Calculated properties

According to DD-PBE0 on HSE06 geometries, Mn<sub>Ga</sub>-H<sub>i</sub> in GaN (charge +1, spin 2, about Cs symmetry, nucleus: Ga with 4 N at 1.94 to 1.97 Å, 3.34 Å from the atom with the most spin, mean of 2 alike) has a nuclear quadrupole coupling constant (NQCC) of gallium-69 of 7.17 MHz and a net unpaired spin inside the atomic Voronoi polyhedron of 0.010 electrons.